α-Zn₂V₂O₇ by r²SCAN → net magnetization 0.00 μ_B/atom
tetragonal Zr₅Ge₄ (P4₁2₁2), (101) face by r²SCAN → work function φ 4.42 eV
tetragonal HfTiTe (P4/nmm) by optB86b-vdW → theoretical density 8.70 g cm⁻³, energy relative to the most stable decomposition products 46 meV per atom, density of states at the Fermi level 0.65 per eV per atom
orthorhombic TiMo₃C₃ (Pmma) by r²SCAN → bulk modulus B0 299 GPa